Computed values

MgGe2Se3 (Immm), electrons; HSE06 + SOC; Seebeck coefficient (1e+18 cm⁻³ doping, 600 K): -591 μV/K; Seebeck coefficient (1e+19 cm⁻³ doping, 600 K): -397 μV/K; Seebeck coefficient (1e+20 cm⁻³ doping, 600 K): -223 μV/K; Seebeck coefficient (1e+21 cm⁻³ doping, 600 K): -89 μV/K
monoclinic ordered SnTe0.2Se0.8 (C2/m), conduction-band electrons; r2SCAN + SOC (remark: The undoped crystal's own electrons and holes change the coefficient by 10 μV/K or more up to 10¹⁸ per cm³ at 300 K, up to 10¹⁹ at 600 K and up to 10²⁰ at 900 K, and the second set's often at heavier doping and lower temperature too. Those values hang on the gap, and on giving electrons and holes the same relaxation time. r2SCAN usually makes a gap too narrow. HSE06 gives these bands a gap of 0.14 eV); Seebeck coefficient (1e+18 cm⁻³ doping, 600 K): -40 μV/K; Seebeck coefficient (1e+19 cm⁻³ doping, 600 K): -135 μV/K; Seebeck coefficient (1e+20 cm⁻³ doping, 600 K): -171 μV/K; Seebeck coefficient (1e+21 cm⁻³ doping, 600 K): -57 μV/K
monoclinic hafnium(IV) nitride (C2/m), valence-band holes; HSE06 + SOC; Seebeck coefficient (1e+18 cm⁻³ doping, 600 K): 678 μV/K; Seebeck coefficient (1e+19 cm⁻³ doping, 600 K): 480 μV/K; Seebeck coefficient (1e+20 cm⁻³ doping, 600 K): 284 μV/K; Seebeck coefficient (1e+21 cm⁻³ doping, 600 K): 117 μV/K
AgHgSBr (Pmma), electrons; r2SCAN + SOC; Seebeck coefficient (1e+18 cm⁻³ doping, 600 K): -443 μV/K; Seebeck coefficient (1e+19 cm⁻³ doping, 600 K): -249 μV/K; Seebeck coefficient (1e+20 cm⁻³ doping, 600 K): -90 μV/K
antiperovskite potassium auride oxide, conduction-band electrons; r2SCAN + SOC (remark: The undoped crystal's own electrons and holes change the coefficient by 10 μV/K or more up to 10¹⁸ per cm³ at 600 K and up to 10¹⁹ at 900 K, and the second set's often at heavier doping and lower temperature too. Those values hang on the gap, and on giving electrons and holes the same relaxation time. r2SCAN usually makes a gap too narrow. HSE06 gives these bands a gap of 1.39 eV); Seebeck coefficient (1e+18 cm⁻³ doping, 600 K): -465 μV/K; Seebeck coefficient (1e+19 cm⁻³ doping, 600 K): -374 μV/K; Seebeck coefficient (1e+20 cm⁻³ doping, 600 K): -191 μV/K; Seebeck coefficient (1e+21 cm⁻³ doping, 600 K): -64 μV/K
monoclinic barium molybdate (P21/m), valence-band holes; r2SCAN + SOC; Seebeck coefficient (1e+18 cm⁻³ doping, 600 K): 810 μV/K; Seebeck coefficient (1e+19 cm⁻³ doping, 600 K): 612 μV/K; Seebeck coefficient (1e+20 cm⁻³ doping, 600 K): 414 μV/K; Seebeck coefficient (1e+21 cm⁻³ doping, 600 K): 216 μV/K
tetragonal Ba2TeSe2 (I4/mmm), valence-band holes; HSE06 + SOC; Seebeck coefficient (1e+18 cm⁻³ doping, 600 K): 673 μV/K; Seebeck coefficient (1e+19 cm⁻³ doping, 600 K): 476 μV/K; Seebeck coefficient (1e+20 cm⁻³ doping, 600 K): 288 μV/K; Seebeck coefficient (1e+21 cm⁻³ doping, 600 K): 110 μV/K
orthorhombic yttrium(III) selenide (Fddd), valence-band holes; r2SCAN + SOC; Seebeck coefficient (1e+18 cm⁻³ doping, 600 K): 589 μV/K; Seebeck coefficient (1e+19 cm⁻³ doping, 600 K): 391 μV/K; Seebeck coefficient (1e+20 cm⁻³ doping, 600 K): 202 μV/K; Seebeck coefficient (1e+21 cm⁻³ doping, 600 K): 61 μV/K
rhombohedral platinum disulfide (R-3m), conduction-band electrons; r2SCAN + SOC (remark: The undoped crystal's own electrons and holes change the coefficient by 10 μV/K or more up to 10¹⁸ per cm³ at 900 K, and the second set's often at heavier doping and lower temperature too. Those values hang on the gap, and on giving electrons and holes the same relaxation time. r2SCAN usually makes a gap too narrow. HSE06 gives these bands a gap of 1.77 eV); Seebeck coefficient (1e+18 cm⁻³ doping, 600 K): -699 μV/K; Seebeck coefficient (1e+19 cm⁻³ doping, 600 K): -501 μV/K; Seebeck coefficient (1e+20 cm⁻³ doping, 600 K): -307 μV/K; Seebeck coefficient (1e+21 cm⁻³ doping, 600 K): -137 μV/K
monoclinic P2Te2O9 (Cc), valence-band holes; HSE06 + SOC; Seebeck coefficient (1e+18 cm⁻³ doping, 600 K): 748 μV/K; Seebeck coefficient (1e+19 cm⁻³ doping, 600 K): 550 μV/K; Seebeck coefficient (1e+20 cm⁻³ doping, 600 K): 352 μV/K; Seebeck coefficient (1e+21 cm⁻³ doping, 600 K): 159 μV/K
trigonal CsSb(PO4)2 (P-3), conduction-band electrons; r2SCAN + SOC; Seebeck coefficient (1e+18 cm⁻³ doping, 600 K): -601 μV/K; Seebeck coefficient (1e+19 cm⁻³ doping, 600 K): -403 μV/K; Seebeck coefficient (1e+20 cm⁻³ doping, 600 K): -213 μV/K; Seebeck coefficient (1e+21 cm⁻³ doping, 600 K): -52 μV/K
monoclinic Cs3VO(CO3)(O2)2 (Cm), valence-band holes; r2SCAN + SOC (remark: The holes are so heavy that they may hop rather than move in bands, which the calculation assumes); Seebeck coefficient (1e+18 cm⁻³ doping, 600 K): 785 μV/K; Seebeck coefficient (1e+19 cm⁻³ doping, 600 K): 587 μV/K; Seebeck coefficient (1e+20 cm⁻³ doping, 600 K): 388 μV/K; Seebeck coefficient (1e+21 cm⁻³ doping, 600 K): 180 μV/K
MgZn2BeO4 (I-42m), electrons; HSE06 + SOC; Seebeck coefficient (1e+18 cm⁻³ doping, 600 K): -445 μV/K; Seebeck coefficient (1e+19 cm⁻³ doping, 600 K): -251 μV/K; Seebeck coefficient (1e+20 cm⁻³ doping, 600 K): -92 μV/K
alpha-samarium metaborate, conduction-band electrons; HSE06; Seebeck coefficient (1e+18 cm⁻³ doping, 600 K): -768 μV/K; Seebeck coefficient (1e+19 cm⁻³ doping, 600 K): -569 μV/K; Seebeck coefficient (1e+20 cm⁻³ doping, 600 K): -371 μV/K; Seebeck coefficient (1e+21 cm⁻³ doping, 600 K): -172 μV/K
ferruccite (sodium tetrafluoroborate) (Cmcm), conduction-band electrons; r2SCAN + SOC; Seebeck coefficient (1e+18 cm⁻³ doping, 600 K): -524 μV/K; Seebeck coefficient (1e+19 cm⁻³ doping, 600 K): -327 μV/K; Seebeck coefficient (1e+20 cm⁻³ doping, 600 K): -146 μV/K
monoclinic Ti(PO4)F (C2/c), conduction-band electrons; HSE06 + SOC; Seebeck coefficient (1e+18 cm⁻³ doping, 600 K): -765 μV/K; Seebeck coefficient (1e+19 cm⁻³ doping, 600 K): -567 μV/K; Seebeck coefficient (1e+20 cm⁻³ doping, 600 K): -370 μV/K; Seebeck coefficient (1e+21 cm⁻³ doping, 600 K): -180 μV/K
Tl3VS4 (I-43m), holes; r2SCAN + SOC; Seebeck coefficient (1e+18 cm⁻³ doping, 600 K): 805 μV/K; Seebeck coefficient (1e+19 cm⁻³ doping, 600 K): 607 μV/K; Seebeck coefficient (1e+20 cm⁻³ doping, 600 K): 409 μV/K; Seebeck coefficient (1e+21 cm⁻³ doping, 600 K): 216 μV/K
tetragonal HfCuGe (I4/mmm), valence-band holes; r2SCAN + SOC (remark: The undoped crystal's own electrons and holes change the coefficient by 10 μV/K or more up to 10²¹ per cm³ at 300 K, up to 10²¹ at 600 K and up to 10²¹ at 900 K, and the second set's often at heavier doping and lower temperature too. Those values hang on the overlap, and on giving electrons and holes the same relaxation time. HSE06 gives these bands no gap); Seebeck coefficient (1e+18 cm⁻³ doping, 600 K): 0 μV/K; Seebeck coefficient (1e+19 cm⁻³ doping, 600 K): 0 μV/K; Seebeck coefficient (1e+20 cm⁻³ doping, 600 K): 0 μV/K; Seebeck coefficient (1e+21 cm⁻³ doping, 600 K): 0 μV/K
monoclinic Pb2As3O6Br (P21/m), conduction-band electrons; HSE06 + SOC; Seebeck coefficient (1e+18 cm⁻³ doping, 600 K): -675 μV/K; Seebeck coefficient (1e+19 cm⁻³ doping, 600 K): -477 μV/K; Seebeck coefficient (1e+20 cm⁻³ doping, 600 K): -282 μV/K; Seebeck coefficient (1e+21 cm⁻³ doping, 600 K): -107 μV/K
orthorhombic ordered In0.5Ga0.5N (Pmc21), valence-band holes; r2SCAN + SOC (remark: The undoped crystal's own electrons and holes change the coefficient by 10 μV/K or more up to 10¹⁸ per cm³ at 900 K, and the second set's often at heavier doping and lower temperature too. Those values hang on the gap, and on giving electrons and holes the same relaxation time. r2SCAN usually makes a gap too narrow. HSE06 gives these bands a gap of 1.60 eV); Seebeck coefficient (1e+18 cm⁻³ doping, 600 K): 641 μV/K; Seebeck coefficient (1e+19 cm⁻³ doping, 600 K): 445 μV/K; Seebeck coefficient (1e+20 cm⁻³ doping, 600 K): 261 μV/K; Seebeck coefficient (1e+21 cm⁻³ doping, 600 K): 132 μV/K
tetragonal CuAl2AsSe2 (I-4m2), conduction-band electrons; r2SCAN + SOC; Seebeck coefficient (1e+18 cm⁻³ doping, 600 K): -415 μV/K; Seebeck coefficient (1e+19 cm⁻³ doping, 600 K): -230 μV/K; Seebeck coefficient (1e+20 cm⁻³ doping, 600 K): -110 μV/K
tetragonal Er2MgGe2 (P4/mbm), valence-band holes; HSE06; Seebeck coefficient (1e+18 cm⁻³ doping, 600 K): 2 μV/K; Seebeck coefficient (1e+19 cm⁻³ doping, 600 K): 2 μV/K; Seebeck coefficient (1e+20 cm⁻³ doping, 600 K): 2 μV/K; Seebeck coefficient (1e+21 cm⁻³ doping, 600 K): 0 μV/K
α-Bi(SeO3)Cl, valence-band holes; HSE06 + SOC (remark: The holes are so heavy that they may hop rather than move in bands, which the calculation assumes); Seebeck coefficient (1e+18 cm⁻³ doping, 600 K): 780 μV/K; Seebeck coefficient (1e+19 cm⁻³ doping, 600 K): 582 μV/K; Seebeck coefficient (1e+20 cm⁻³ doping, 600 K): 384 μV/K; Seebeck coefficient (1e+21 cm⁻³ doping, 600 K): 189 μV/K
trigonal SrAl2H2 (P-3m1), conduction-band electrons; r2SCAN + SOC (remark: The undoped crystal's own electrons and holes change the coefficient by 10 μV/K or more up to 10²⁰ per cm³ at 300 K, up to 10²⁰ at 600 K and up to 10²¹ at 900 K, and the second set's often at heavier doping and lower temperature too. Those values hang on the overlap, and on giving electrons and holes the same relaxation time. r2SCAN can close a real gap. HSE06 gives these bands no gap); Seebeck coefficient (1e+18 cm⁻³ doping, 600 K): -28 μV/K; Seebeck coefficient (1e+19 cm⁻³ doping, 600 K): -29 μV/K; Seebeck coefficient (1e+20 cm⁻³ doping, 600 K): -34 μV/K; Seebeck coefficient (1e+21 cm⁻³ doping, 600 K): -40 μV/K